Relaxed structures from a DFT study of an O vacancy near the interface of orthorhombic Hf0.5Zr0.5O2(100) on amorphous Al2O3

They can include metastable forms and reference structures, such as a clean host or a free molecule. Learned potentials proposed many of the starting structures, and made any amorphous part.

A periodic cell (Al108Hf50O361Zr50, charge +2), relaxed in HSE06:
569
Lattice="11.3553 11.343 0 -11.2586 11.343 0 0 0 24.4208" pbc="T T T"
O -5.057 12.942 0.043
O -4.14 15.298 0.025
O 7.189 15.302 0.034
O -7.676 8.168 0.113
O 3.619 8.181 0.109
O -3.775 8.705 0.118
O 7.535 8.675 0.11
O -6.808 10.784 0.114
O 4.489 10.792 0.091
O 6.27 12.943 0.088
O 1.42 3.366 0.212
O -2.66 6.11 0.17
O 1.43 14.742 0.161
O -6.548 15.832 0.232
O 4.777 15.842 0.241
O -2.628 17.445 0.168
O -1.212 10.072 0.382
O -1.177 21.407 0.406
O -0.154 6.451 0.526
O -9.491 10.972 0.526
O 1.816 10.997 0.517
O -2.243 13.532 0.516
O 9.082 13.534 0.529
O -0.114 17.795 0.513
Zr -4.815 11.091 0.843
Zr 6.422 11.108 0.928
Zr 4.159 6.398 1.029
Zr -2.415 4.242 1.142
Zr 1.968 12.991 1.121
Zr -2.38 15.588 1.134
Zr 4.212 17.715 1.056
Zr -0.2 8.322 1.217
Zr -9.309 12.941 1.156
Zr -0.152 19.638 1.232
Hf 1.072 5.067 1.407
Hf -8.074 9.704 1.438
Hf 1.138 16.41 1.411
Hf -3.725 7.219 1.505
Hf 3.256 9.747 1.45
Hf -1.367 11.96 1.543
Hf -5.698 14.379 1.45
Hf 5.6 14.377 1.463
Hf -3.707 18.545 1.497
Hf 9.932 11.951 1.557
O 3.833 13.181 1.801
O -3.125 10.936 1.942
O -7.456 13.146 1.924
O 8.16 10.97 1.97
O -0.622 4.039 2.095
O 1.533 8.636 2.069
O -0.608 15.426 2.092
O 1.584 19.982 2.092
O 5.917 6.165 2.231
O -5.361 6.227 2.263
O -1.841 7.937 2.422
O -1.816 19.271 2.412
O 0.437 1.141 2.504
O 2.797 5.687 2.522
O -6.177 10.203 2.453
O 5.093 10.226 2.46
O 0.473 12.503 2.49
O 2.853 17.002 2.521
O -5.117 12.534 2.61
O -3.968 14.774 2.557
O 7.37 14.758 2.558
O -7.451 8.022 2.747
O 3.852 8.023 2.726
O 6.107 12.57 2.706
O -2.904 5.661 2.798
O 1.68 14.761 2.783
O -2.898 17.015 2.797
O 1.694 3.38 2.86
O -0.74 10.303 2.871
O -0.703 21.645 2.906
O 0.401 6.428 3.1
O -4.179 8.549 3.111
O 7.092 8.541 3.094
O -8.623 11.022 3.089
O 2.652 10.955 3.115
O 0.43 17.804 3.087
O -1.859 13.13 3.207
O 9.471 13.127 3.231
O -6.402 15.255 3.224
O 4.946 15.312 3.207
Zr -6.74 11.788 3.575
Zr 8.779 9.648 3.692
Zr -2.495 9.669 3.709
Zr 4.396 11.985 3.72
Zr -0.144 2.871 3.783
Zr -4.681 5.112 3.849
Zr 2.096 7.506 3.781
Zr -0.102 14.253 3.775
Zr 2.166 18.779 3.799
Zr -4.67 16.478 3.865
Hf 3.073 4.303 4.067
Hf -1.393 6.372 4.09
Hf -5.935 8.555 4.106
Hf 5.319 8.659 4.082
Hf -10.496 10.909 4.117
Hf 0.804 10.929 4.098
Hf -3.682 13.205 4.059
Hf 7.613 13.176 4.075
Hf 3.134 15.431 4.11
Hf -1.374 17.717 4.067
O -3.621 11.141 4.608
O 7.757 11.118 4.647
O 3.242 13.372 4.627
O -1.159 4.348 4.72
O -5.821 6.582 4.736
O 5.408 6.603 4.687
O 0.947 8.897 4.659
O -1.238 15.695 4.675
O 1.089 20.261 4.695
O 2.376 5.894 5.129
O -2.07 8.1 5.087
O -6.569 10.32 5.07
O 4.696 10.401 5.112
O 0.194 12.643 5.127
O 2.475 17.168 5.119
O -2.025 19.458 5.083
O 0.175 1.302 5.175
O -4.316 14.877 5.178
O 7.006 14.874 5.181
O -5.588 12.668 5.263
O 1.621 3.424 5.432
O -3.167 5.807 5.379
O -7.721 8.092 5.406
O 3.564 8.142 5.383
O -0.95 10.383 5.43
O 5.87 12.639 5.375
O 1.372 14.897 5.404
O -3.165 17.181 5.374
O -0.815 21.721 5.482
O -9.052 11.232 5.739
O -0.16 6.585 5.829
O -4.642 8.857 5.808
O 6.626 8.856 5.787
O 2.094 11.106 5.83
O -2.433 13.373 5.818
O 8.893 13.375 5.828
O -6.915 15.641 5.777
O 4.398 15.633 5.845
O -0.1 17.941 5.791
Zr -2.555 4.072 6.432
Zr 4.228 6.383 6.424
Zr -0.306 8.646 6.409
Zr -4.805 10.904 6.363
Zr 6.49 10.894 6.391
Zr 2.002 13.14 6.41
Zr -2.509 15.435 6.416
Zr 4.284 17.685 6.433
Zr -0.249 19.971 6.431
Zr -9.415 13.077 6.621
Hf 0.95 5.115 6.731
Hf -3.525 7.408 6.72
Hf -8.047 9.698 6.715
Hf 3.245 9.707 6.747
Hf -1.285 11.967 6.725
Hf -5.765 14.245 6.729
Hf 1.013 16.491 6.72
Hf -3.493 18.77 6.714
Hf 9.959 11.937 6.752
Hf 5.542 14.212 6.753
O 6.074 6.265 7.241
O -7.495 13.128 7.216
O -0.703 3.936 7.296
O -5.212 6.268 7.267
O 1.526 8.601 7.302
O -3.013 10.836 7.299
O 8.292 10.813 7.325
O 3.83 13.066 7.306
O -0.678 15.346 7.303
O 1.584 20.005 7.324
O 2.724 5.635 7.691
O 0.504 12.463 7.728
O 2.775 17.022 7.707
O 0.377 1.076 7.796
O -1.775 7.955 7.769
O -6.285 10.226 7.75
O 5.041 10.2 7.794
O -3.997 14.765 7.754
O 7.307 14.762 7.763
O -1.739 19.291 7.76
O -2.837 5.661 7.991
O 3.886 7.946 8.001
O -7.414 7.973 8.009
O -0.675 10.216 8.027
O -5.136 12.511 7.987
O 6.184 12.495 8.048
O -2.813 17.019 7.982
O 1.563 3.369 8.129
O 1.66 14.744 8.056
O -0.646 21.531 8.077
O 0.386 6.265 8.434
O -4.134 8.522 8.445
O 7.16 8.511 8.445
O -8.654 10.912 8.426
O 0.433 17.669 8.433
O 2.688 10.817 8.499
O -1.855 13.125 8.471
O 9.421 13.126 8.492
O -6.363 15.339 8.459
O 4.952 15.337 8.488
Zr -4.67 5.157 9.021
Zr 2.111 7.378 9.008
Zr -6.868 11.925 9.031
Zr -4.626 16.504 9.012
Zr 2.18 18.723 9.019
Zr -0.251 2.861 9.122
Zr -2.468 9.719 9.081
Zr 8.823 9.695 9.117
Zr 4.433 11.919 9.059
Zr -0.144 14.207 9.051
Hf -10.494 10.786 9.334
Hf 0.821 10.816 9.299
Hf 3.107 4.005 9.38
Hf -1.415 6.406 9.367
Hf -5.912 8.563 9.407
Hf 5.383 8.571 9.412
Hf -3.653 13.197 9.41
Hf 7.636 13.193 9.447
Hf 3.156 15.338 9.381
Hf -1.367 17.726 9.356
O -5.922 6.534 9.829
O 5.379 6.533 9.822
O 0.933 8.804 9.912
O -8.06 13.305 9.919
O 3.251 13.307 9.948
O 1.006 20.145 9.944
O -1.235 4.383 10.01
O -3.598 11.177 9.958
O 7.726 11.179 9.995
O -1.18 15.709 9.991
O 2.454 5.735 10.233
O 2.509 17.076 10.239
O 0.193 1.181 10.325
O 0.251 12.54 10.294
O -4.231 14.936 10.334
O -2.005 8.128 10.418
O 7.077 14.941 10.358
O -1.947 19.447 10.42
O -3.231 5.893 10.546
O -6.562 10.34 10.464
O 4.749 10.33 10.509
O -3.189 17.226 10.542
O -0.995 10.439 10.628
O -7.766 8.058 10.666
O 3.528 8.059 10.658
O 10.314 10.418 10.659
O -5.521 12.695 10.701
O 5.79 12.69 10.733
O 1.363 14.823 10.725
O 1.311 3.476 10.76
O -4.522 8.903 10.998
O 6.808 8.904 10.987
O -2.372 13.366 11.148
O -0.178 6.617 11.171
O -9.182 10.924 11.176
O 2.107 10.922 11.188
O 8.964 13.383 11.163
O -6.897 15.576 11.212
O 4.414 15.576 11.232
O -0.128 17.949 11.175
Zr -9.384 12.9 11.54
Zr 1.917 12.897 11.537
Zr 4.099 6.28 11.636
Zr 4.152 17.618 11.645
Zr -2.692 4.169 11.674
Zr -0.247 8.764 11.653
Zr -4.799 10.863 11.695
Zr 6.511 10.858 11.719
Zr -2.638 15.502 11.653
Zr -0.195 20.087 11.672
Hf 0.793 5.058 11.914
Hf 0.849 16.394 11.9
Hf -3.431 7.426 11.966
Hf -3.383 18.757 11.966
Hf -7.921 9.534 12.118
Hf 3.385 9.536 12.119
Hf -1.26 11.961 12.178
Hf 10.056 11.954 12.197
Hf -5.937 14.074 12.226
Hf 5.367 14.076 12.249
O -5.402 6.846 12.337
O 5.898 6.858 12.328
O -0.865 4.127 12.668
O 2.356 5.934 12.729
O -2.875 10.686 12.7
O 8.437 10.685 12.723
O -0.814 15.47 12.652
O 2.405 17.275 12.732
O 1.501 8.542 12.787
O -7.848 13.324 12.764
O 3.451 13.324 12.769
O 1.559 19.881 12.793
O 0.39 1.642 12.94
O 0.424 12.991 12.927
O -4.164 14.726 12.956
O 7.15 14.722 12.976
O -2.999 5.716 13.103
O -1.629 8.092 13.126
O -0.192 10.361 13.109
O -2.954 17.05 13.094
O -1.582 19.428 13.136
O -0.134 21.697 13.121
O -6.108 9.801 13.151
O 5.204 9.789 13.169
O -5.158 12.258 13.207
O 6.149 12.254 13.228
O -7.489 7.707 13.432
O 3.811 7.711 13.426
O -3.921 8.268 13.826
O 7.386 8.257 13.83
O -1.879 1.972 13.914
O 1.361 3.881 13.912
Al -5.679 7.801 13.889
Al 5.622 7.81 13.887
O -8.437 10.442 13.901
O 2.87 10.442 13.901
O -1.844 13.326 13.898
Al -0.303 14.331 13.945
O 1.406 15.223 13.907
Al -0.341 2.983 13.956
Al 2.108 7.166 14.051
Al -2.634 9.518 14.079
Al 8.669 9.509 14.094
O 4.456 15.147 14.133
O -6.854 15.151 14.127
Al 2.16 18.506 14.055
Al 2.883 2.908 14.193
Al 1.197 9.92 14.198
Al 2.928 14.254 14.193
Al 1.25 21.262 14.21
Al -3.351 14.082 14.364
Al 7.969 14.072 14.377
O 0.311 6.376 14.46
O 0.363 17.722 14.468
Al -1.124 7.368 14.74
Al -3.582 17.102 14.746
Al -3.623 5.748 14.756
O -5.377 6.087 14.79
O 5.922 6.091 14.781
Al -4.861 11.681 14.841
Al -1.073 18.708 14.751
Al 6.45 11.678 14.86
Al -7.099 9.949 15.014
Al 4.208 9.95 15.016
Al 4.469 5.181 15.196
Al 4.524 16.52 15.202
O 1.581 8.429 15.289
O -3.525 10.564 15.263
O 7.778 10.553 15.278
O 1.635 19.771 15.293
O -3.211 4.147 15.423
Al 0.964 4.972 15.408
O 2.753 5.822 15.351
O -1.27 9.066 15.397
O -3.18 15.497 15.413
Al 1.01 16.312 15.406
O 2.806 17.158 15.354
O -1.221 20.405 15.406
O -6.031 8.535 15.481
O 5.271 8.532 15.487
O -4.273 13.166 15.498
O 7.048 13.16 15.512
O -0.501 3.875 15.592
O -10.528 10.979 15.649
O 0.778 10.98 15.639
O -8.922 13.447 15.555
O 2.387 13.455 15.557
O -0.463 15.225 15.581
O -2.381 6.611 15.734
O -2.335 17.95 15.733
O -6.245 11.321 15.802
O 5.06 11.322 15.811
O -8.071 9.937 16.531
O 3.237 9.934 16.533
Al -9.596 12.248 16.521
Al 1.717 12.244 16.511
Al -0.289 9.97 16.59
Al -1.898 15.352 16.648
Al -0.242 21.313 16.599
Al -1.933 3.994 16.664
O 4.445 4.896 16.948
Al -5.178 8.152 16.987
Al 6.123 8.155 16.994
Al 2.208 8.637 16.952
Al -3.092 10.313 16.959
Al 8.214 10.309 16.974
O 4.498 16.241 16.953
Al 2.256 19.984 16.956
O 1.165 5.234 17.227
Al -3.934 13.342 17.193
Al 7.38 13.34 17.208
O 1.212 16.577 17.223
O -2.223 2.335 17.286
O -3.444 8.637 17.324
O 7.859 8.633 17.332
O -2.182 13.686 17.257
O -4.651 6.465 17.422
O -1.488 10.916 17.443
O -4.61 17.809 17.417
Al 2.92 5.659 17.486
O 9.818 10.909 17.456
Al -6.966 11 17.492
Al 4.342 10.998 17.499
Al 2.968 17.003 17.479
Al -2.746 6.885 17.675
O 0.53 12.736 17.748
Al -2.704 18.23 17.678
O 0.477 1.384 17.767
O 3.086 7.38 17.776
O 0.713 9.166 17.811
O -3.945 11.65 17.762
O 7.36 11.647 17.772
O 3.133 18.723 17.775
O 0.763 20.51 17.818
O -5.963 9.415 17.913
O 5.347 9.421 17.926
O -8.464 11.98 17.865
O 2.842 11.977 17.859
O -4.815 14.569 17.924
O 6.498 14.572 17.925
Al -5.318 16.212 17.903
Al 5.991 16.212 17.912
O -2.32 5.082 17.994
O -2.285 16.427 17.988
Al -1.189 1.21 18.208
Al -1.137 12.568 18.168
O -0.977 7.147 18.271
O -0.931 18.491 18.27
Al 0.215 5.846 18.606
Al 0.263 17.193 18.601
O -6.198 11.621 19.009
O 5.11 11.637 19.01
Al -9.611 12.423 19.189
Al 1.692 12.424 19.177
O 3.1 5.34 19.307
Al 0.046 8.334 19.309
O 3.148 16.683 19.299
Al 0.093 19.678 19.314
O 1.213 6.995 19.496
Al -4.365 11.439 19.472
Al 6.939 11.448 19.482
O 1.259 18.339 19.498
Al -6.318 9.22 19.596
Al 4.994 9.224 19.611
O -3.328 6.81 19.727
O -5.406 16.299 19.666
O 5.904 16.297 19.676
O -3.282 18.155 19.723
O -1.124 2.093 19.789
O 1.666 2.833 19.766
O -0.459 4.718 19.782
Al 3.054 7.244 19.759
O -8.091 9.199 19.843
O 3.218 9.201 19.843
O -1.09 13.426 19.758
O 1.708 14.176 19.754
O -0.42 16.059 19.764
Al 3.101 18.582 19.758
O -6.322 7.484 19.871
O 4.985 7.485 19.872
Al -2.269 5.131 19.956
O -10.775 11.183 20.002
O 0.528 11.183 19.985
Al -2.226 16.476 19.95
O -1.47 8.899 20.146
O -2.528 11.49 20.086
O 8.797 11.503 20.07
O -1.421 20.245 20.149
Al 3.085 15.22 20.243
O -3.191 3.694 20.323
Al 3.041 3.875 20.252
Al -5.004 6.47 20.348
Al 6.303 6.469 20.344
O -4.893 9.993 20.342
O -6.82 14.172 20.314
O 4.487 14.179 20.321
O -3.145 15.033 20.31
Al 0.073 3.184 20.429
O 6.405 10.014 20.366
Al -6.809 12.418 20.443
Al 4.487 12.425 20.443
O -4.474 12.971 20.364
O 6.842 12.975 20.38
Al 0.106 14.522 20.399
Al -4.996 14.725 20.427
Al 6.312 14.726 20.449
O -8.491 11.883 20.528
O 2.808 11.886 20.515
Al -2.681 13.3 20.639
Al 2.053 10.24 20.747
Al -1.066 10.594 20.662
Al 10.243 10.591 20.675
Al 8.634 13.308 20.654
Al -9.25 10.236 20.758
O 0.83 8.936 20.976
O 0.878 20.279 20.988
Al -2.401 7.693 21.136
Al -2.353 19.038 21.141
O -1.984 5.993 21.568
O -1.937 17.334 21.561
O 3.038 7.167 21.815
O 3.092 18.506 21.812
O 2.545 15.63 21.937
O 2.509 4.279 21.955
O -3.551 8.715 22.047
O 7.751 8.714 22.043
O -6.241 11.627 21.963
O 5.047 11.65 21.971
O 0.217 2.744 22.145
O -4.882 6.272 22.088
Al -4.967 10.276 22.082
Al 6.314 10.303 22.112
O 0.234 14.091 22.114
O -4.839 17.614 22.083
O -5.062 14.895 22.251
O 6.254 14.887 22.272
Al 0.279 8.11 22.41
O -8.51 10.087 22.431
O 2.78 10.098 22.421
O -1.006 10.554 22.417
O 10.285 10.552 22.431
O -2.547 13.414 22.413
O 8.773 13.416 22.429
Al 0.321 19.45 22.419
O 0.472 6.351 22.456
O 0.52 17.693 22.453
Al 2.131 5.894 22.646
O -5.996 8.895 22.578
O 5.298 8.898 22.569
Al 2.179 17.238 22.647
Al -7.7 8.541 22.796
Al 3.593 8.555 22.797
Al 1.795 2.962 22.944
O -1.431 7.979 22.914
Al 1.812 14.316 22.905
O -1.39 19.318 22.911
Al -4.702 7.785 23.125
Al 6.597 7.79 23.111
Al -7.596 11.472 23.104
Al 3.681 11.488 23.101
Al -1.239 5.998 23.287
Al -4.023 13.866 23.326
Al -1.198 17.341 23.284
Al -1.121 2.46 23.441
Al -2.43 9.572 23.394
Al 8.847 9.569 23.412
O -3.858 10.87 23.365
O 7.419 10.86 23.406
O -8.502 12.933 23.432
O 2.766 12.947 23.393
Al -1.09 13.808 23.424
Al 7.297 13.857 23.351
Al -5.204 16.335 23.394
Al 6.122 16.338 23.407
O -1.239 4.225 23.796
O 0.822 8.933 23.836
Al 0.257 10.675 23.815
O -1.221 15.567 23.78
O 0.861 20.271 23.849
Al 0.281 22.004 23.828
O -0.157 1.075 24.245
O -0.115 12.432 24.226
O 5.925 6.69 24.337
O 2.432 5.818 24.379
O -5.357 6.686 24.352
O 2.491 17.169 24.377
